DFT results

compound; symmetry; functional; result
ThH2S; Pmmn, orthorhombic; DFT-r2SCAN; "H–H nearest-neighbor distance 2.23 Å; shortest Th–H distance 2.31 Å; shortest H–S distance 2.84 Å"
LaCo3Cr4O12; Im-3, cubic; r2SCAN+U; "shortest Co–O distance 1.89 Å; shortest Cr–O distance 1.97 Å; shortest La–O distance 2.63 Å"
La5Co2Cu5; C2/m, monoclinic; DFT-r2SCAN; "shortest Co–Cu distance 2.45 Å; Cu–Cu nearest-neighbor distance 2.61 Å; shortest La–Co distance 2.80 Å"
NbW5Mo6; Immm; DFT-r2SCAN; "shortest W–Mo distance 2.72 Å; shortest Nb–Mo distance 2.75 Å"
Cu2Te3; R-3m, rhombohedral; r2SCAN+rVV10; shortest Cu–Te distance 2.62 Å
LiPb2NiO6; P1, triclinic; r2SCAN+U; "shortest Ni–O distance 1.89 Å; shortest Li–O distance 1.96 Å; shortest Pb–O distance 2.10 Å"
LaNiGe2; Cmmm, orthorhombic; DFT-r2SCAN; "shortest Ni–Ge distance 2.34 Å; shortest La–Ge distance 3.21 Å"
C22H22CuN8O4; P-1, triclinic; r2SCAN+rVV10; "shortest N–H distance 1.02 Å; shortest C–H distance 1.08 Å; shortest C–N distance 1.30 Å; shortest C–O distance 1.35 Å; C–C nearest-neighbor distance 1.38 Å; shortest Cu–N distance 1.94 Å"
HfZrZn; Fmmm, orthorhombic; DFT-r2SCAN; "Zn–Zn nearest-neighbor distance 2.43 Å; shortest Hf–Zn distance 2.90 Å; shortest Zr–Zn distance 2.92 Å"
C4H8AgBF4S2; P-1, triclinic; r2SCAN+rVV10; "shortest C–H distance 1.09 Å; shortest B–F distance 1.38 Å; shortest C–S distance 1.80 Å; shortest Ag–S distance 2.42 Å"
Ce(CN2)Cl; P2_1/m, monoclinic; DFT-r2SCAN; "shortest C–N distance 1.21 Å; shortest Ce–N distance 2.53 Å; shortest Ce–Cl distance 3.02 Å"
Sr2Au6InGa; C2/m; DFT-r2SCAN; "shortest Au–Ga distance 2.58 Å; shortest Au–In distance 2.74 Å; shortest Sr–Au distance 3.26 Å"
C3H4BrN3O3Pb; Pna2_1, orthorhombic; r2SCAN+rVV10; "shortest O–H distance 0.97 Å; shortest N–H distance 1.03 Å; shortest C–H distance 1.08 Å; shortest C–O distance 1.25 Å; shortest C–N distance 1.32 Å; shortest H–Br distance 2.58 Å"
Ba3Sr6Ag; P2_1/m, monoclinic; DFT-r2SCAN; "shortest Sr–Ag distance 3.35 Å; shortest Ba–Ag distance 3.48 Å; shortest Ba–Sr distance 3.89 Å"
Sr5YS6; C2/m, monoclinic; r2SCAN+rVV10; "shortest Y–S distance 2.83 Å; shortest Sr–S distance 2.95 Å"
LaPdGe2; Cmcm, orthorhombic; DFT-r2SCAN; "shortest Pd–Ge distance 2.47 Å; shortest La–Ge distance 3.30 Å"
Ag3NpI2Br6; C2/m, monoclinic; r2SCAN+rVV10; "shortest Np–Br distance 2.77 Å; shortest Ag–I distance 2.80 Å"
Na3Li3HgCl8; R-3m; DFT-r2SCAN; "shortest Li–Cl distance 2.62 Å; shortest Hg–Cl distance 2.68 Å; shortest Na–Cl distance 2.78 Å"
NaIn2PuBr6; R3, rhombohedral; r2SCAN+rVV10; "shortest Pu–Br distance 2.85 Å; shortest Na–Br distance 2.87 Å; shortest In–Br distance 3.31 Å"
YHCl2; P6_3/mmc, hexagonal; r2SCAN+rVV10; "shortest Y–H distance 2.15 Å; shortest Y–Cl distance 2.78 Å"
Zr2Ti4Zn3N3; C2/c, monoclinic; DFT-r2SCAN; "shortest Ti–N distance 2.04 Å; shortest Zr–N distance 2.31 Å; Zn–Zn nearest-neighbor distance 2.65 Å"
NaMg2V3O10; P-1, triclinic; DFT-r2SCAN; "shortest V–O distance 1.64 Å; shortest Mg–O distance 2.03 Å; shortest Na–O distance 2.39 Å"
CaPt2GaGe; P4/nmm, tetragonal; DFT-r2SCAN; "shortest Pt–Ga distance 2.48 Å; shortest Pt–Ge distance 2.51 Å; shortest Ca–Pt distance 3.23 Å"
Fe2CrGa; F-43m; DFT-r2SCAN; "shortest Fe–Cr distance 2.54 Å; shortest Fe–Ga distance 2.54 Å"